Calculated properties

DFT (LDA) predicts that Si-substituted Pca2₁ HfO2, 6.25% of cation sites ((001) layer under equibiaxial strain of -3%, one Hf30Si2O64 special quasi-random cell, domain-wall-free switching with interchange of spacer and polar sublayers) (remark: not checked against measurements) has a polarization switching barrier of 74.3 meV per formula unit, an energy of the switched state relative to the initial state, with the dopant sites unchanged of 0.0 meV per formula unit and a P_s = ΔP/2 along the c axis of 58.1 μC cm⁻².
DFT-r2SCAN predicts that polar orthorhombic (Pca21) ZrO2 with Y on 6.25% of the cation sites and Ta on 6.25% of the cation sites ((001) film at 0% biaxial strain, one quasi-random Zr28Y2Ta2O64 cell, uniform polarization reversal with oxygen crossing the cation planes, through Pbcm) (remark: not checked against measurements) has a polarization switching barrier of 142.3 meV per formula unit, an energy of the switched state relative to the initial state, with the dopant sites unchanged of -0.3 meV per formula unit and a P_s = ΔP/2 along the c axis of 68.4 μC cm⁻².
DFT (LDA) predicts that wurtzite Al0.67Sc0.33N with La on 8.33% of the cation sites (stress-free, one quasi-random Al28Sc16La4N48 cell, lowest unconstrained path found for polarization reversal in 48 formula units) (remark: not checked against measurements) has a polarization switching barrier of 58.0 meV per formula unit.
r²SCAN+rVV10 gives polar orthorhombic (Pca21) HfO2 with Al on 12.5% of the cation sites and compensating vacancies on 3.12% of the O sites, with the dopants filling adjacent cation planes in turn, normal to the polar phase's b axis (stress-free, Hf28Al4O62 cell, lowest unconstrained path found for polarization reversal in 32 formula units) (remark: not checked against measurements) a polarization switching barrier of 23.0 meV per formula unit.
r²SCAN+rVV10 gives Pca2₁ HfO2 ((011) film, ε_xx = ε_yy = -2%, lowest unconstrained switching pathway found, 32 f.u. switched) (remark: not checked against measurements; the path passes a structure below both polar states) a polarization switching barrier of 23.9 meV per formula unit.
DFT (LDA) gives wurtzite GaN with Sc on 41.7% of the cation sites ((0001) film at 0% biaxial strain, one quasi-random Ga28Sc20N48 cell, lowest unconstrained path found for polarization reversal in 48 formula units) (remark: not checked against measurements) a polarization switching barrier of 74.0 meV per formula unit.
HSE06 on r²SCAN+rVV10 geometries predicts that GaN (wurtzite), Gd content 4.17% of cation sites (no applied stress, one quasirandom Ga46Gd2N48 supercell, single-domain homogeneous reversal by way of the h-BN-type structure) (remark: not checked against measurements) has a polarization switching barrier of 459.6 meV per formula unit.
DFT-r2SCAN predicts that polar orthorhombic (Pca21) HfO2 with Gd on 12.5% of the cation sites and compensating vacancies on 3.12% of the O sites (stress-free, one quasi-random Hf28Gd4O62 cell, uniform polarization reversal through the tetragonal structure) (remark: not checked against measurements) has a polarization switching barrier of 45.3 meV per formula unit, an energy of the switched state relative to the initial state, with the dopant sites unchanged of 40.1 meV per formula unit and a P_s = ΔP/2 along the c axis of 36.0 μC cm⁻².
DFT-PBEsol gives wurtzite AlN with In on 16.7% of the cation sites, with the dopants filling whole columns along c (stress-free, Al40In8N48 cell, lowest unconstrained path found for polarization reversal in 48 formula units) (remark: not checked against measurements) a polarization switching barrier of 95.4 meV per formula unit.
HSE06 on r²SCAN+rVV10 geometries gives polar orthorhombic HfO2 (space group 29) with cation-site Sr at 3.12% and compensating O vacancies on 1.56% of the O sublattice ((111) layer under equibiaxial strain of -1%, one Hf31SrO63 special quasi-random cell, domain-wall-free polarization reversal through the tetragonal phase) (remark: not checked against measurements; the tetragonal structure is distorted) a polarization switching barrier of 59.1 meV per formula unit.
DFT-PBEsol predicts that polar orthorhombic HfO2 (space group 29) with cation-site Sb at 18.8% and compensating O vacancies on 4.69% of the O sublattice (unstressed, one Hf26Sb6O61 SQS, uniform polarization inversion, SA-type oxygen displacement across the cation planes, Pbcm structure on the path) (remark: not checked against measurements) has a polarization switching barrier of 175.7 meV per formula unit, an energy of the switched state relative to the initial state, with the dopant sites unchanged of 53.2 meV per formula unit and a P_s = ΔP/2 along the c axis of 73.7 μC cm⁻².
DFT (LDA) predicts that polar orthorhombic ZrO2 (space group 29) with cation-site Sr at 3.12% and compensating O vacancies on 1.56% of the O sublattice ((001) layer under equibiaxial strain of +2%, one Zr31SrO63 special quasi-random cell, domain-wall-free switching with interchange of spacer and polar sublayers) (remark: not checked against measurements) has a polarization switching barrier of 27.0 meV per formula unit, an energy of the switched state relative to the initial state, with the dopant sites unchanged of 15.9 meV per formula unit and a P_s = ΔP/2 along the c axis of 45.8 μC cm⁻².